Relaxed structures from a DFT study of the reaction SiH3CH3* → CH3* + SiH3* on Ni/Si-terminated NiSi(111) precovered with 1.9 Me-amd per nm²

They can include metastable forms and reference structures, such as a clean host or a free molecule. Learned potentials proposed many of the starting structures, and made any amorphous part.

A slab (C12H27N6Ni56Si64), relaxed in rev-vdW-DF2 with the first 68 atoms held:
165
Lattice="12.7812 0 0 -2.3901 12.0786 0 0 0 25" pbc="T T F"
Si 12.391 1.375 6
Si 5.402 4.395 6
Si 11.195 7.415 6
Si 4.207 10.434 6
Ni 7.761 0.351 6.214
Ni 0.773 3.371 6.214
Ni 6.566 6.391 6.214
Ni -0.422 9.41 6.214
Si 2.795 2.331 6.349
Si 8.588 5.351 6.349
Si 1.6 8.37 6.349
Si 7.393 11.39 6.349
Si 8.068 2.721 6.425
Si 1.08 5.741 6.425
Si 6.873 8.76 6.425
Si -0.115 11.78 6.425
Ni 10.09 1.681 6.56
Ni 3.102 4.701 6.56
Ni 8.895 7.721 6.56
Ni 1.907 10.74 6.56
Si 5.46 0.657 6.774
Si 11.253 3.677 6.774
Si 4.265 6.697 6.774
Si 10.058 9.716 6.774
Ni 4.741 2.824 7.511
Ni 10.534 5.844 7.511
Ni 3.546 8.863 7.511
Ni 9.339 11.883 7.511
Ni 1.213 1.257 7.78
Ni 7.007 4.277 7.78
Ni 0.018 7.296 7.78
Ni 5.811 10.316 7.78
Si 7.483 0.404 8.517
Si 0.494 3.424 8.517
Si 6.288 6.443 8.517
Si -0.701 9.463 8.517
Ni 8.646 2.4 8.731
Ni 1.658 5.42 8.731
Ni 7.451 8.439 8.731
Ni 0.463 11.459 8.731
Si 10.668 1.36 8.866
Si 3.16 1.75 8.942
Si 3.68 4.379 8.866
Si 8.953 4.77 8.942
Si 9.473 7.399 8.866
Si 1.965 7.789 8.942
Si 2.485 10.419 8.866
Si 7.758 10.809 8.942
Ni 5.182 0.71 9.077
Ni 10.975 3.73 9.077
Ni 3.987 6.749 9.077
Ni 9.78 9.769 9.077
Si 6.345 2.706 9.291
Si -0.643 5.725 9.291
Si 5.15 8.745 9.291
Si -1.838 11.765 9.291
Ni -0.167 1.853 10.028
Ni 5.627 4.873 10.028
Ni -1.362 7.892 10.028
Ni 4.432 10.912 10.028
Ni 9.087 0.286 10.296
Ni 2.099 3.305 10.296
Ni 7.892 6.325 10.296
Ni 0.903 9.345 10.296
Si 8.368 2.453 11.033
Si 1.38 5.472 11.033
Si 7.173 8.492 11.033
Si 0.185 11.512 11.033
Ni 3.757 1.445 11.23
Ni 9.537 4.464 11.245
Ni 2.501 7.491 11.285
Ni 8.328 10.486 11.261
Si 5.772 0.38 11.411
Si 11.528 3.382 11.407
Si 4.497 6.401 11.423
Si 10.347 9.422 11.422
Si 2.836 9.853 11.446
Si 11.025 0.762 11.492
Si 4.024 3.823 11.495
Ni -0.949 5.75 11.545
Si 9.838 6.824 11.462
Ni 4.827 8.769 11.519
Ni 6.052 2.755 11.61
Ni -2.105 11.789 11.576
Si 1.481 1.69 11.672
Si 7.268 4.708 11.707
Si 0.211 7.769 11.79
Si 6.022 10.781 11.8
Ni 7.712 0.884 12.552
Ni 6.417 6.907 12.607
Ni 0.63 3.919 12.65
Ni -0.524 9.982 12.656
Ni 8.686 8.301 12.832
Ni 1.774 11.397 12.822
Ni 10.011 2.314 12.929
Ni 2.974 5.366 12.96
Si 3.389 1.329 13.619
Si 9.185 4.334 13.634
Si 8.004 10.372 13.641
Ni 11.555 0.348 13.725
Ni 10.246 6.428 13.726
Si 2.14 7.42 13.671
Si 5.41 8.593 13.749
Ni 3.32 9.479 13.671
Ni 1.06 1.417 13.775
Ni 4.436 3.425 13.751
Ni 6.846 4.426 13.841
Si -0.44 5.559 13.822
Si 10.594 8.819 13.949
Si 6.323 2.228 13.992
Ni -0.179 7.757 13.989
Ni 5.683 10.77 14.034
Si 3.709 11.871 14.007
Si 11.986 2.669 14.053
Si 4.998 5.708 14.068
Si 2.182 3.439 14.211
Si 7.958 6.464 14.201
Si 1.097 9.706 14.249
Si -1.696 11.27 14.182
Si 9.348 0.54 14.266
N 5.109 6.393 15.822
H 10.031 2.84 15.944
N 12.085 3.22 15.856
N 7.431 6.908 15.918
N 1.676 3.407 16.001
H 3.142 5.729 16.012
N 0.919 10.209 16.03
N -1.246 11.164 16.044
H 2.966 9.804 16.137
H 12.098 0.088 16.192
H 3.686 2.917 16.322
H 9.478 7.11 16.278
C 6.181 6.934 16.432
C 0.43 3.462 16.544
C 3.834 6.393 16.545
H 3.375 7.396 16.548
C 10.807 3.293 16.575
C 8.532 7.428 16.742
C -0.163 10.698 16.67
H 10.514 4.341 16.763
H 8.534 8.533 16.766
C 2.127 9.964 16.831
C 2.787 3.113 16.926
C 10.441 11.697 16.867
H 9.92 10.899 17.424
H 2.567 2.215 17.528
H 10.842 2.74 17.525
H 2.028 9.066 17.465
H 2.376 10.834 17.459
H 0.407 0.385 17.575
H 3.019 3.949 17.603
H 3.955 6.035 17.579
H 8.495 7.032 17.768
C 5.982 7.628 17.758
H 4.966 8.025 17.844
H 6.675 8.47 17.86
C 0.311 3.806 18.008
H -0.54 4.48 18.171
C -0.142 10.717 18.182
H 1.212 4.305 18.375
H 0.142 2.909 18.63
H 6.154 6.942 18.605
H 0.518 9.943 18.583
H -1.144 10.556 18.591
H 0.217 11.69 18.558
